We ran DFT-PBEsol on Ta4CN (C2/m) and found that its elastic shear modulus is 144 GPa and its Young's modulus is 368 GPa.
When Fe5Ni (Cmmm) is calculated with DFT-r2SCAN, the atomic volume is 11.6 Å^3/atom.
We ran DFT-r2SCAN on Y4AlSe2 (I4/mmm) and found that its average surface energy γ_avg of the Wulff particle is 0.53 J m⁻², its Wulff area ratio A_{hkl}/A_total for the dominant form is 51 %, its flatness of the Wulff construction is 1.901, its elongation ratio of the Wulff shape is 1 and its formation energy at a particle size of 5 nm is -1.085 eV atom⁻¹.
When CaMg2Sb2 (P-3m1) is calculated with DFT-HSE06, the calculated E_gap is 1.33 eV.
When the (210) surface of Gd2SnO5 (Pnma) is calculated with DFT-r2SCAN, the ionization potential (IP) is 6.25 eV.
When the (131) surface of K2PbIn2O6 (C2/m) is calculated with DFT-r2SCAN, the surface energy is 0.63 J m⁻².
We ran r2SCAN+rVV10 on the (1-11) surface of Tl3SiTe3 (P-1) and found that its surface energy is 0.32 J m⁻².
When Fe5GaAl2 (I4/mmm) is calculated with OFR2, the atomic volume is 11.4 Å^3/atom.
We ran DFT-r2SCAN on the (10-17) surface of Hf4TiN5 (R-3m) and found that its surface energy is 1.78 J m⁻².
We ran DFT-HSE06 on Mg2CdZnO4 (I-42m) and found that its calculated E_gap is 2.99 eV.
When Ga(NO2)(NO3)4 (I-4) is calculated with HSE06+D3, the calculated smallest direct gap is 3.86 eV, the calculated E_g^SOC is 3.82 eV, the volumetric mass density is 2.30 g/cm3 and the energy relative to competing phases is -23 meV/atom.
When CaPtCd (Pnma) is calculated with DFT-r2SCAN, the elastic shear modulus is 26 GPa and the Young's modulus is 71 GPa.